{"compound": "missing O atom near the interface of a Si2N2O film on Si(001)", "system": "z = 0.3 Å into a-Si2N2O (z = 0 at interface 1), bonding neighbors: 2 Si", "method": "r2SCAN", "remark": "one site in one model; a metastable level in HSE06; the carrier is trapped on other atoms nearby; not converged with the cell's size; the same calculation in HSE06 missed its lab check", "transition level above valence band of Si (+2/+1) [eV]": 0.07}